First-principles data

[HSE06 ΔSCF on r2SCAN+rVV10 geometries] α-cristobalite SiO2(101) slab terminated by 2.4 Me3SiO and 2.4 OH groups per nm² of surface, O atom (in a molecule with no bond to the surface; bonded to H and C; donating an H bond to O) of intact adsorbed acetic acid, coverage 0.61 per nm² (remark: its lab check passed, but had no case like this; one of several forms of this termination; at best metastable, as a reacted form is lower): core-level O 1s binding energy (from the vacuum level of the adsorbate-free surface, calibrated to one measured line) = 538.58 eV, core-level O 1s binding-energy shift (relative to the substrate's own line) = 1.36 eV